Computed values

CoH5Yb2 in No. 107 by DFT (r2SCAN) -> Curie temperature 40 K, mean field temperature 47 K, Curie Weiss temperature 47 K, magnon bandwidth 105 meV
Ag3Sb in No. 59 by DFT (r2SCAN) -> resistivity times mean free path along worst axis 37.2 ×10⁻¹⁶ Ω m²
CaAg8Zn2 in C2/m by DFT (r2SCAN) -> states at the Fermi level per eV per atom of its element (Ca 3d) 0.37, states at the Fermi level per eV per atom of its element (Ag 4d) 0.030, states at the Fermi level per eV per atom of its element (Zn 3d) 0.004
AgBa6N in No. 148 by DFT (r2SCAN) -> density 4.16 g/cm³
AgAsBa2 in No. 225 by r2SCAN+rVV10 -> nearest neighbours (Ba–Ag) 3.45 Å, nearest neighbours (Ba–As) 3.45 Å
B4Fe5Hf2 in No. 69 by DFT (r2SCAN) -> formation energy -0.3 eV per atom
FeMg3O6 in No. 148 by r2SCAN+U -> bulk modulus 140 GPa
CuGa4Ti5 in No. 123 by DFT (r2SCAN) -> theoretical band gap 0.0 eV
BrClCu in No. 8 by r2SCAN+U+rVV10 -> mean Bader charge (Cu) 0.90 e, mean Bader charge (Br) -0.38 e, mean Bader charge (Cl) -0.52 e
BiCSnY4 in No. 63 by DFT (r2SCAN) -> elastic constant (C44) 24.1 GPa, elastic constant (C55) 62.7 GPa, elastic constant (C66) 24.4 GPa
Ca2MoN3 in No. 2 by DFT (r2SCAN) -> elastic constant (C45) 1.7 GPa, elastic constant (C46) -4.3 GPa, elastic constant (C56) -7.1 GPa
Au3Ba4In in No. 25 by DFT (r2SCAN) -> reflectance (450 nm) 32 %, reflectance (550 nm) 45 %, reflectance (633 nm) 54 %, reflectance (650 nm) 55 %